- Sn5MgO6 (No. 99), under 3 GPa pressure: r2SCAN+rVV10 volume per atom 15.9 Å³/atom